First-principles data

Ba4Sn3 (#220) by a learned potential, Reuss's bound at 300 K, on a structure that the potential relaxed and DFT didn't → MLIP-predicted bulk modulus (Reuss average) at 300 K 24.6 GPa
MoZn9 (R-3m) by a learned potential, Reuss's bound at 300 K, on a structure that the potential relaxed and DFT didn't → MLIP-predicted bulk modulus (Reuss average) at 300 K 95.4 GPa
NaPd7H2 (#225) by PET-OMAD, Reuss's bound at 300 K, on a structure that the potential relaxed and DFT didn't → MLIP-predicted bulk modulus (Reuss average) at 300 K 142.1 GPa
Dy2HgSn (#225) by a learned potential, Reuss's bound at 300 K, on a structure that the potential relaxed and DFT didn't → MLIP-predicted bulk modulus (Reuss average) at 300 K 67.3 GPa